r²SCAN predicts that ZrPd6Au5 (Cmmm) has a plasma frequency of 4.22 eV, a v$_F$,rms of 5.70 ×10⁵ m/s, a ρ·λ of 17.2 ×10⁻¹⁶ Ω m², a smallest intraband plasma frequency of 4.07 eV, a largest principal value of ω$_p$ of 4.49 eV and a figure of merit ρλ along the optimal transport axis of 16.2 ×10⁻¹⁶ Ω m².

r²SCAN predicts that intermetallic Sc$_5$Ru$_4$Cu (No. 123) has an absorptive part ε$_2$ of the interband dielectric function averaged from 800 to 2500 nm of 23.

r²SCAN gives PdAs (P63/mmc) a small-sphere absorption in water over the 400–700 nm range of 22 μm²/μm³ and a small-sphere absorption in water over the 700–1350 nm range of 3.1 μm²/μm³.

r²SCAN gives intermetallic Mg$_4$AuGa (No. 166) an ε$_2$ at 0.5 eV excluding the intraband (Drude) term of 96, an ε$_2$ at 0.75 eV excluding the intraband (Drude) term of 57, an ε$_2$ at 1 eV excluding the intraband (Drude) term of 38, an ε$_2$ at 1.25 eV excluding the intraband (Drude) term of 21, an ε$_2$ at 1.5 eV excluding the intraband (Drude) term of 14 and an ε$_2$ at 2 eV excluding the intraband (Drude) term of 5.9.

r²SCAN gives cesium gold bromide (Cs$_5$Au$_2$Br) (No. 63) an average Cs Bader charge of 0.57 e, an average Au Bader charge of -0.99 e and an average Br Bader charge of -0.89 e.

HSE gives YbZn2(PO4)2 (P-1) a calculated energy band gap of 1.03 eV.

r²SCAN predicts that ordered Hg$_{0.5}$Cd$_{0.5}$Se (No. 122) has a r2SCAN E$_g$ w/o SOC of 0.21 eV.

r²SCAN gives MnCoAs2 (Pnnm) a Mn atomic magnetic moment μ(Mn) of 3.42 μB, a Co atomic magnetic moment μ(Co) of 1.20 μB and an As atomic magnetic moment μ(As) of -0.15 μB.

r2SCAN+U gives Ni₂FeSnO₆ (R3) a density of states at the Fermi level with spin-orbit coupling of 0.19 per eV per atom.

r²SCAN gives intermetallic Co$_2$TiIn (No. 123) an ε$_2$ at 0.5 eV excluding the intraband (Drude) term of 19, an ε$_2$ at 0.75 eV excluding the intraband (Drude) term of 6.9, an ε$_2$ at 1 eV excluding the intraband (Drude) term of 9.4, an ε$_2$ at 1.25 eV excluding the intraband (Drude) term of 20, an ε$_2$ at 1.5 eV excluding the intraband (Drude) term of 17 and an ε$_2$ at 2 eV excluding the intraband (Drude) term of 27.

r²SCAN predicts that intermetallic LaMg$_8$Cu$_4$ (No. 139) has an ε$_2$ at 3 eV excluding the intraband (Drude) term of 9.8 and an ε$_2$ at 5 eV excluding the intraband (Drude) term of 3.5.

r²SCAN gives Sr2Zn6Ge3 (P-62m) a spectral width of the hyperbolic regime of 0.14 eV and an absorptive part ε$_2$ of the interband dielectric function averaged from 800 to 2500 nm of 15.

r²SCAN predicts that TiPd2Zn (Fm-3m) has a nearest-neighbour bond length d(Pd–Zn) of 2.67 Å and a nearest-neighbour bond length d(Ti–Pd) of 2.67 Å.

r²SCAN predicts that TiYAsO (No. 129) has a density of electronic states at ε$_F$ of 0.47 per eV per atom.

r²SCAN gives cesium silver mercury fluoride (Cs$_3$AgHg$_2$F$_9$) (No. 164) an average Cs Bader charge of 0.92 e, an average Ag Bader charge of 1.19 e, an average Hg Bader charge of 1.32 e and an average F Bader charge of -0.73 e.

r²SCAN gives calcium actinium osmium oxide (CaAcOsO$_6$) (No. 149) a nearest-neighbour bond length d(Os–O) of 1.88 Å, a nearest-neighbour bond length d(Ca–O) of 2.29 Å and a nearest-neighbour bond length d(Ac–O) of 2.52 Å.